Calculated properties

crystal; symmetry; system; theory; result
BaPt2Al2(100) surface; P4/nmm, tetragonal; film 8.9 angstroms in thickness; r2SCAN; "mean nearest-neighbour distance 2.636 Å; slab thickness between the outermost nuclei 7.148 Å; min. internuclear distance 2.455 Å"
In2Ga2BAs5; I-4m2; (100) surface, 7.9 Å film; r2SCAN; "mean nearest-neighbour distance 2.377 Å; slab thickness between the outermost nuclei 7.072 Å; min. internuclear distance 2.042 Å"
BaRhCu2; -; (11-20) film, around 8 Å in thickness, indices relative to the ordered structure's axes, outermost Cu exchanged for Pd; PBEsol; "mean nearest-neighbour distance 2.609 Å; distance between the outermost atomic planes 6.753 Å; distance from a substituted site to the nearest host atom in the film 2.512 Å"
FeCo4Pt(10-10) surface; P6/mmm, hexagonal; film 10.4 angstroms in thickness; PBEsol; "mean nearest-neighbour distance 2.325 Å; slab thickness between the outermost nuclei 8.986 Å; min. internuclear distance 2.200 Å"
SrAg5Se4(100) surface; Immm, orthorhombic; film 6.3 angstroms in thickness; r2SCAN; "mean nearest-neighbour distance 2.627 Å; slab thickness between the outermost nuclei 4.779 Å; min. internuclear distance 2.529 Å"
NiSiSe(010) surface; Pca21, orthorhombic; film 11.4 angstroms in thickness; r2SCAN; "mean nearest-neighbour distance 2.307 Å; slab thickness between the outermost nuclei 10.04 Å; min. internuclear distance 2.276 Å"
Ba2Ir2BGe2(010) surface; C2/m, monoclinic; film 4.3 angstroms in thickness; r2SCAN; "mean nearest-neighbour distance 2.366 Å; slab thickness between the outermost nuclei 2.653 Å; min. internuclear distance 1.928 Å"
HfAu5(100) surface; C2/m, monoclinic; film 8.8 angstroms in thickness; r2SCAN; "mean nearest-neighbour distance 2.823 Å; slab thickness between the outermost nuclei 7.377 Å; min. internuclear distance 2.796 Å"
RuRh3(10-10) surface; P63/mmc, hexagonal; film 9.3 angstroms in thickness; r2SCAN; "mean nearest-neighbour distance 2.620 Å; slab thickness between the outermost nuclei 7.531 Å; min. internuclear distance 2.594 Å"
ordered In0.5GaAl0.5S3(001) surface; C2/c, monoclinic; film 9.3 angstroms in thickness; HSE06; "mean nearest-neighbour distance 2.274 Å; slab thickness between the outermost nuclei 8.999 Å; min. internuclear distance 2.208 Å"
RhPtNiGa(110) surface; F-43m, cubic; film 8.4 angstroms in thickness; PBEsol; "mean nearest-neighbour distance 2.526 Å; slab thickness between the outermost nuclei 6.516 Å; min. internuclear distance 2.494 Å"
SrTe2; I4/mcm; (100) surface, 6.9 Å film; HSE06; "mean nearest-neighbour distance 2.971 Å; slab thickness between the outermost nuclei 5.773 Å; min. internuclear distance 2.776 Å"
ordered In0.4Ga0.6P0.8As0.2(010) surface; Cm, monoclinic; film 4.0 angstroms in thickness; HSE06; "mean nearest-neighbour distance 2.348 Å; slab thickness between the outermost nuclei 2.715 Å; min. internuclear distance 2.287 Å"
NaNdSe2(11-20) surface; R-3m, rhombohedral; film 6.3 angstroms in thickness; PBEsol; "mean nearest-neighbour distance 2.843 Å; slab thickness between the outermost nuclei 4.208 Å; min. internuclear distance 2.795 Å"
Rb2K2BeAs2; -; (11-20) film, about 8 Å thick (on the ordered crystal's own axes), with Zn for the outermost Be; PBEsol; "mean nearest-neighbour distance 2.824 Å; distance between the outermost atomic planes 6.256 Å; distance from a substituted site to the nearest host atom in the film 2.287 Å"
TaSi2C3(11-20) surface; P3m1, trigonal; film 5.6 angstroms in thickness; r2SCAN; "mean nearest-neighbour distance 1.758 Å; slab thickness between the outermost nuclei 4.333 Å; min. internuclear distance 1.407 Å"